formula & case & method & remark & ΔφBn on switching P from pointing toward the electrode to pointing away from it [eV] \\
\hline
short-circuited W(110)/Hf₀.₅Zr₀.₅O₂(001)/W(110) capacitor with a polar Pca2_1 film & 8 cation planes thick, ordered alloy, bcc W strained to fit the film, abrupt single-domain model, polarization counted from cubic fluorite, with Sr in place of all the outermost cations and 1 O removed for each outermost cation at its top interface, at the bottom electrode & TASK on r2SCAN+rVV10 geometries & the same calculation in r2SCAN+rVV10 missed its lab check; includes any change in the interface's bonding & -0.19 \\